C DB (C3≡C•, central C on a top-layer Si site) near the SiO2/4H-SiC interface (polar faces, model 4), 0.9 Å into the 4H-SiC from interface 1, the Si face, (0001), of 4H-SiC against SiO2, total charge 0, reaction: C• + H2S → C-SH + H by LC-ωPBE (remark: one path at one site in one model; the released atom ends up bonded, not free; not checked against measurements) -> energy change from the isolated neutral dangling bond and gaseous H2S to the initial state 1.36 eV, transition-state energy, E_TS, with the bare neutral dangling bond and H2S in the gas phase as the energy zero 2.33 eV, final-state energy relative to the isolated neutral dangling bond and gas-phase H2S -0.24 eV